{"formula": "α-cristobalite SiO2(101) with 4.9 single silanols per nm²", "case": "band of the Si-O stretch of OH bonded to Si (mixed with the motion of the slab's own bonds; the higher in wavenumber of 2 such; 2 modes per cell) at the reacting site after the step O-HfCl3* + H2O → O-HfCl2(OH)* + HCl (earlier: HfCl4 binds at O-H and loses Cl as HCl), 1.6 nm² cell", "xc": "rev-vdW-DF2", "remark": "not checked against measurements; the product may have lower forms", "IR intensity per cell from the dynamic dipole normal to the surface [km/mol]": 11}